Calculated properties

BiAsSe2Te, sheet, +2% biaxial strain in its plane
functional: DFT (LDA)
calculated bandgap: 0.7 eV

IrPtNi2Si4 (Pm), -1% axial strain in the [001] direction
functional: DFT (PBEsol)
calculated bandgap: 0.0 eV

ordered PtGe0.5Si0.5 (Pmc21), cell parameters taken from Ni2GeSi
functional: DFT (PBE)
calculated bandgap: 0.0 eV

ordered W0.5Mo0.5N (Pmc21), under biaxial strain of +1.5% in the (100) plane
functional: DFT (PBEsol)
calculated bandgap: 0.0 eV